Calculated properties

(CH3)2NNH2 adsorbed on Ru(0001) precovered with 1.3 cod per nm², 1.59 nm² cell, cod: 1,5-cyclooctadiene / rev-vdW-DF2 / shortest bond from adsorbate N to surface Ru: 2.19 Å / longest C-N bond length within the adsorbate: 1.48 Å / N-N bond length within the adsorbate: 1.48 Å